{"compound": "5-layer stack of WSe2 in AbA CaC BcB CaC AcA stacking", "system": "site letters run upward through the stack, cations lowercase and anions uppercase", "method": "rev-vdW-DF2", "remark": "not checked against measurements", "lattice constant (fixed at the lone layer's) [Å]": 3.299, "interlayer binding energy (per interface) [meV/Å²]": 22.63, "electrostatic potential step (vacuum above minus below) [mV]": 53.3, "out-of-plane 2D polarization (positive upward) [pC/m]": 0.472}